With optPBE-vdW, we obtain for a (001) slab of Cu4MnSe4 (No. 121) (t_film = 11.1 Å) a WF of 4.7 eV. Calculations on the (010) surface of SrGa2Al (Pnma) (10.4 Å film) with r2SCAN+D3(BJ) yield a WF of 3.7 eV. Calculations on a (110) slab of Ta2VFe (No. 225) (t_film = 8.7 Å) with PBEsol yield a WF of 4.7 eV. With SG4, we obtain for the (10-11) surface of AgSnBi (R-3m) (11.5 Å film) a WF of 4.2 eV. Calculations on a (110) slab of full-Heusler TiMn2Ge (No. 225) (t_film = 8.2 Å) with PBEsol (remark: doubtful) yield a WF of 4.5 eV. Calculations on a (10-10) slab of Pd6SnSb2 (No. 189) (t_film = 12.9 Å) with r2SCAN yield a WF of 4.6 eV. Calculations on a (11-20) slab of NiAg2Al5 (No. 160) (t_film = 5.7 Å) with LDA (remark: doubtful: the cells may differ in a second way, such as a distortion that only some of them made, so their differences needn't come from the stated change) yield a WF of 4.3 eV. With PBEsol, we obtain for a (001) slab of Ba7GaBi2O2 (No. 139) (t_film = 14.4 Å) a WF of 2.6 eV. With r2SCAN, we obtain for a (110) slab of MgLa2Al (No. 225) (t_film = 5.4 Å) a WF of 2.9 eV. Calculations on a (10-10)-cut slab of Nb4V2C3 (~9 Å slab cut parallel to {11-20} of the hexagonal parent structure, with Hf occupying the outermost Nb sites) with PBEsol yield a WF of 3.3 eV. Calculations on the (10-10) surface of Zr2Fe3Si (P63/mmc) (12.8 Å film) with r2SCAN+rVV10 yield a WF of 4.0 eV. With HISS, we obtain for a (001) slab of YZr5Zn6 (No. 71) (t_film = 21.2 Å) a WF of 4.2 eV. With r2SCAN, we obtain for a (010) slab of K2N2Cl (No. 12) (t_film = 10.5 Å) a WF of 1.6 eV. With HSE06, we obtain for the (110) surface of Hf2Nb2Zn (I4/mmm) (4.7 Å film) (remark: doubtful) a WF of 4.4 eV. Calculations on the (100) surface of WRhPtNi (I-4m2) (3.8 Å film) with vdW-DF yield a WF of 4.9 eV. Calculations on a (001) slab of NbV2Ga2 (No. 12) (t_film = 14.5 Å) with PBEsol yield a WF of 3.6 eV. With HSEsol, we obtain for a (001) slab of Ta (No. 229) (t_film = 11.5 Å) a WF of 3.9 eV. Experiment gives the (001) surface of Ta (Im-3m) a work function of 4.15 eV (single crystal, (001) face). With HSE06, we obtain for the (10-10) surface of MgYAl4 (P-3m1) (9.5 Å film) (remark: doubtful) a WF of 3.4 eV. Calculations on a (100) slab of PdPb2 (No. 140) (t_film = 17.2 Å) with HSE06 yield a WF of 3.9 eV. With GAM, we obtain for a (100) slab of BaCoSi (No. 129) (t_film = 3.9 Å) a WF of 3.5 eV. Calculations on a neutral V-on-Te antisite in a sheet of Hf2VS4Te2 (27-atom cell) with vdW-DF2 (remark: doubtful) yield a WF of 5.0 eV. Calculations on a (110) slab of YZrCo2 (No. 123) (t_film = 9.0 Å) with PBEsol yield a WF of 3.6 eV. With HSE06, we obtain for the (10-10) surface of BaPt3 (R-3m) (5.2 Å film) a WF of 3.4 eV. Calculations on a (110) slab of ScV2 (No. 139) (t_film = 6.7 Å) with HSE06 yield a WF of 4.1 eV. Calculations on an isolated sheet of Ti2PS2 (No. 166) (layer count 3) with HSE06+D3(BJ) (remark: doubtful) yield a WF of 5.6 eV. Calculations on a (101) slab of YZr4Ru5 (No. 123) (t_film = 9.6 Å) with LDA yield a WF of 3.2 eV. Calculations on a (110) slab of Ti4VGa5 (No. 123) (t_film = 7.7 Å) with HSE06 yield a WF of 4.1 eV. Calculations on a (100) slab of CuZrP2 (No. 129) (t_film = 8.9 Å) with PBEsol yield a WF of 4.6 eV. With r2SCAN, we obtain for a (100) slab of BaZn2Sb2 (No. 129) (t_film = 10.1 Å) a WF of 3.6 eV. With AM05, we obtain for a (10-10) slab of SrLa2Cu6 (No. 191) (t_film = 6.4 Å) a WF of 2.9 eV. Calculations on an isolated sheet of Nb2MoSe6 (No. 12) (layer count 2) with rev-vdW-DF2 yield a WF of 5.3 eV. Calculations on a (001) slab of NbNi4 (No. 74) (t_film = 12.2 Å) with HSE06 yield a WF of 4.6 eV.